{"formula": "SrPb2MgNb2O9", "sg": "P-3m1", "xc": "MACE-MPA-0 (machine-learned potential)", "remark": "doubtful: the cell and its end members may not have kept one structure", "E_mix (ref. Sr3MgNb2O9 and Pb3MgNb2O9, both P-3m1) [meV per atom]": -8.111}